r2SCAN on HSE06 geometries run on C-type yttrium sesquioxide, complex of a native O interstitial and a native O interstitial, charge -1, spin 1/2, about C1 symmetry, nucleus: O with 1 O at 2.22 Å and 4 Y at 2.26 to 2.36 Å, 2.22 Å from the atom with the most spin (remark: this charge is never the stable one) finished: ¹⁷O quadrupole coupling constant = -5.74 MHz, net spin within the atom's Voronoi cell = 0.371 electrons
HSE06 on r2SCAN geometries run on amorphous In-Ga-Zn oxide (In:Ga:Zn = 1:4:1), O atom (bonded to 3 Ga and 2 Zn at 1.90 to 2.48 Å), defect-free, quenched sample 4 (remark: such values missed their lab check; a learned potential made the glass) finished: NQCC C_Q for ¹⁷O = 3.10 MHz
LAK ΔSCF on r2SCAN geometries run on a-In-Ga-O (cation ratio In:Ga = 1:5), nearest metal to an H on metal at an O vacancy holding two H (charge 0) (remark: not checked against measurements; a learned potential made the glass; some sites include a lasting rearrangement of the glass) finished: average Ga 2p binding energy shift for 16 sites occupied by Ga, with respect to the Ga average in the defect-free film = -0.28 eV, lowest Ga 2p chemical shift from the mean gallium binding energy in the defect-free film (16 sites where the atom is gallium) = -0.85 eV, Ga 2p core-level binding energy shift relative to the Ga average in the defect-free film (maximum over 16 sites where the atom is Ga) = 0.28 eV, Ga 2p XPS BE shift variability between sites where the probed atom is Ga (1 SD, n = 16) = 0.34 eV, relative Ga 2p binding energy (Ga mean in the defect-free film set to zero), mean across the 5 sites with 3 O + 1 H coordination = -0.16 eV, relative Ga 2p binding energy (Ga mean in the defect-free film set to zero), mean across the 10 sites with 4 O + 1 H coordination = -0.32 eV
PBEsol (partly with r2SCAN force constants) + T-matrix and Boltzmann transport run on B4 zinc monoxide, Pt on the Zn site, charge -1, 1 unpaired electron, Pt relaxed off the site, no free-carrier scattering, 1e20 defects/cm³ (remark: the same calculation in r2SCAN missed its lab check on dopants that give free carriers; the defect's scattering is probably a little low; leaves out scattering by the defect's spin or reorientation) finished: κ_lat perpendicular to c at 300 K = 17.4 W m⁻¹ K⁻¹, κL ∥ c at 300 K = 22.5 W m⁻¹ K⁻¹
RPBE ΔSCF on r2SCAN+rVV10 geometries run on clean Mo(110) surface, O atom (bonded to C and Ru) of intact adsorbed Ru(acac)3, coverage 0.65 per nm² (remark: its lab check passed, but had no case like this; partly dissociated, with a bond stretched by over 18%; at best metastable, as a reacted form is lower; a charge-transfer final state, so the main line may lie higher) finished: O 1s binding energy (referenced to the Fermi level, calibrated to one measured line) = 531.40 eV
transition-state theory on HSE06//r2SCAN+rVV10 with r2SCAN+rVV10's prefactor run on single Ag atom adsorbed on clean InAs(110) (remark: the same calculation in r2SCAN+rVV10 missed its lab check on barriers) finished: rate constant k_hop(25 °C) per path, second easiest direction = 5.0 s⁻¹, rate constant k_hop(100 °C) per path, second easiest direction = 990 s⁻¹, rate constant k_hop(250 °C) per path, second easiest direction = 410000 s⁻¹, rate constant k_hop(400 °C) per path, second easiest direction = 1.2e+07 s⁻¹
r2SCAN meta-GGA run on molybdenite (moly disulfide) (P6_3/mmc), complex of a H interstitial and Ti on the Mo site, 2H polytype, at the measured lattice, charge -1, Cs symmetry, local vibrational mode: the highest of 3, mainly a stretch of S-H (remark: the structure may be metastable in r2SCAN) finished: harm. freq. = 2532 1/cm, harmonic LVM frequency ω after D-for-H substitution at the defect = 1818 1/cm, vibrational frequency in the harmonic approximation with one sulfur-32 atom 1.35 Å from the defect's hydrogen replaced by sulfur-34 = 2530 1/cm
DFT (PBEsol) run on niobium cluster containing 6 atoms on alpha-cristobalite SiO2(101), single silanol density 4.9 per nm², lowest form found, unreacted with the surface (remark: the same calculation in r2SCAN+rVV10 missed its lab check; rests on an intact structure that is metastable against reacting with the surface; the program warned about an electronic state) finished: average binding energy per atom of the supported cluster, free-atom reference (positive = bound) = 5.06 eV
HSE06 ΔSCF run on Al2O3/GaN(0001), Ga atom (bonded to 1 O at 1.93 Å and 3 N at 1.93 to 1.95 Å; bonded to the added O; 1.6 Å into the GaN from the interface at the N face (000-1) of GaN) at an N dangling bond (backed by three Ga) with O in place of the N (charge 0; 1.2 Å into the GaN from the interface at the N face (000-1) of GaN) in a stack (remark: atoms' shifts narrowly missed their lab check; one small model of the interface; the glass has partly ordered) finished: ΔBE(Ga 2p) vs. the interior average of defect-free GaN = 0.46 eV
r2SCAN meta-GGA run on a-InGaZnO (In:Ga:Zn = 3:1:1), O atom (bonded to 3 In and 1 Zn; 2.64 Å from the defect) at an O vacancy holding one H (charge +1; as H on metal; the missing O was bonded to 3 In and 1 Zn; nearest metals In at 2.1 Å, In at 2.2 Å, Zn at 2.2 Å, In at 2.4 Å and Ga at 2.9 Å) (remark: not checked against measurements; a learned potential made the glass; without the cell's charged background, about 0.2 eV higher per unit of positive charge; with the core hole its sign may differ) finished: ΔEB(O 1s, initial state) with respect to the pristine-film O average = 0.74 eV, change in the atom's initial-state O 1s binding energy on introducing the defect = 0.59 eV
r2SCAN+rVV10 on rescaled rev-vdW-DF2 geometries run on outward diffusion of O at the Si-terminated Mo3Si(110) surface, the most weakly bound atom of an adsorbed layer of 10.3 O atoms/nm² (7 per cell), with the others left on the surface, from its most stable site 2.15 to 4.3 Å deep to that up to 2.15 Å deep (remark: not checked against measurements; not the effective barrier, as the route passes a lower minimum that would trap the atom) finished: ETS − EIS without zero-point energy = 0.38 eV
ωB97M-V//ωB97X-D3(BJ) run on gas-phase dissociation Si(NMe2)3(OH)⁺ → Si(NMe2)2(OH) + NMe2⁺ (rearranged) (remark: not checked against measurements) finished: dissociation energy at 0 K = 2.78 eV